Computed values

Li2AuP (space group Cmcm) / PBE+D3(BJ) (remark: without LO-TO splitting) / highest-frequency Γ mode without LO–TO splitting 477 1/cm
Hf3GeO8 (space group P-43m) / r2SCAN (remark: without LO-TO splitting) / highest-frequency Γ mode without LO–TO splitting 761 1/cm